Computed values

Si(001)-(2×1) surface terminated with hydrogen except at the reaction site, band of the bend of GeH bonded to Ge and Si (the higher in wavenumber of 2 such; one mode per cell) at the reacting site after the step GeH3* → GeH* + H2(g) (at the two atoms of one dimer (Ge-GeH3 and Ge-H)), computational cell 2.4 nm² in area by GGA-PBEsol (remark: not checked against measurements; the product may have lower forms; rough, from few k-points) → per-cell infrared absorption intensity summed over x and y in the surface plane 520 km/mol
a single Ru adatom on Mo(110) with Cr in a quarter of its top layer by GGA-PBEsol (remark: not checked against measurements; the added element's arrangement is assumed) → hopping barrier along the easiest diffusion direction 1.118 eV, activation energy for adatom exchange with a surface atom 1.650 eV